crystal	symmetry	theory	remark	net spin moment [μB/atom]
Ca2Rh2Al	Immm	r2SCAN	-	0.00
GdY7Si8O28	P1	r2SCAN	the magnetic order is undecided	0.16
Mg24HgZn7O32	P4/mmm	HSEsol	-	0.00
Ti2WB7	R-3m	r2SCAN	-	0.00
zirconium(IV) telluride	P-31c	r2SCAN+D4	-	0.00
Mg8TiHg6Zn	Pmm2	r2SCAN	-	0.00
pyrochlore iridate Y2Ir2O7	-	r2SCAN	-	0.18
pseudobrookite Ga2TiO5	-	r2SCANh	-	0.00
Sc2CuC	P4/nmm	r2SCAN	-	0.00
Ta3Co2Au3	P2/m	r2SCAN	the magnetic order is undecided	0.26
Sc6Hf6Ti4C11	R-3m	r2SCAN	-	0.00
NaLi4CuAs2	Cc	r2SCAN	-	0.00
Hf11Al3B16	P-3m1	r2SCAN	-	0.00
LaLu(BO3)2	Pmc21	r2SCAN	-	0.00
magnesium telluride	Pnnm	r2SCAN	-	0.00
Pd6Ga2B	P21/c	r2SCAN	-	0.00
MgTaF7	Imma	r2SCAN+rVV10	-	0.00
Mg16TeSe12S3	P63/mmc	r2SCAN	-	0.00
RuPt3	R-3m	LDA	-	0.00
Cu3Ti2Nb2O12	Pn-3	r2SCAN+U	-	0.00
Tl2Ba5Mn5(SO4)12	P1	r2SCAN+U	the magnetic order is undecided	0.07
NiCr3Ru4(BO3)8	P-1	r2SCAN	the magnetic order is undecided	0.10
Al2S3	R-3c	HSE06	-	0.00
Li2CdGeO4	I-42m	HSEsol	-	0.00